Simulation summary

formula; space group; functional; result
Zr5Mn4Ga; Pmmm; r²SCAN; "mean Bader charge (Zr) 0.78 e; mean Bader charge (Mn) -0.68 e; mean Bader charge (Ga) -1.20 e"
Sc₂SbTe; P4/mmm; r2SCAN+rVV10; "mean Bader charge (Sc) 1.56 e; mean Bader charge (Sb) -1.68 e; mean Bader charge (Te) -1.43 e"
Ni₆GaAs; P4/mmm; r²SCAN; "mean Bader charge (Ni) -0.05 e; mean Bader charge (Ga) 0.46 e; mean Bader charge (As) -0.13 e"
Cs₃Ni₂Cl₈; C2; r2SCAN+U+rVV10; "mean Bader charge (Cs) 0.88 e; mean Bader charge (Ni) 1.19 e; mean Bader charge (Cl) -0.63 e"
Pa₄AmO₁₀; R3̄m; r²SCAN; "mean Bader charge (Pa) 2.78 e; mean Bader charge (Am) 2.02 e; mean Bader charge (O) -1.32 e"
ordered Ta₀.₅Nb₂.₅Ir; P4̄m2; r²SCAN; "mean Bader charge (Ta) 0.73 e; mean Bader charge (Nb) 0.77 e; mean Bader charge (Ir) -2.28 e"
Na₅NpO₆; C2/m; r²SCAN; "mean Bader charge (Na) 0.87 e; mean Bader charge (Np) 2.85 e; mean Bader charge (O) -1.20 e"
Ba₃SeS₂; C2/c; r2SCAN+rVV10; "mean Bader charge (Ba) 1.45 e; mean Bader charge (Se) -1.43 e; mean Bader charge (S) -1.47 e"
Sn₃B₃O₇F; Pna2₁; r²SCAN; "mean Bader charge (Sn) 1.46 e; mean Bader charge (B) 2.43 e; mean Bader charge (O) -1.55 e; mean Bader charge (F) -0.79 e"
LiCd2MoF8; Cmmm; r2SCAN+U; "mean Bader charge (Li) 0.93 e; mean Bader charge (Cd) 1.52 e; mean Bader charge (Mo) 2.18 e; mean Bader charge (F) -0.77 e"
Ba3Zn3Ga2; Cmcm; r²SCAN; "mean Bader charge (Ba) 1.11 e; mean Bader charge (Zn) -0.61 e; mean Bader charge (Ga) -0.75 e"
DyZn₂; Imma; r²SCAN; "mean Bader charge (Dy) 1.50 e; mean Bader charge (Zn) -0.75 e"